Simulation summary

compound, case, theory, remark, Ec − ε(0/-2) [eV]
O_i in amorphous InGaZnO4 generated with a cooling rate of 3 K/ps, "at a site where it rests at charge 0 as a peroxide ion, with O bonded to Zn at 2.08 Å, Ga at 2.20 Å, Zn at 2.21 Å, and O bonded to Ga at 1.93 Å, In at 2.20 Å", HSE06 hybrid DFT, "a learned potential made the glass; not checked against measurements, and a related check on crystals missed; the RPA puts such levels lower in energy; one site in one model; includes a lasting rearrangement of the glass", 1.06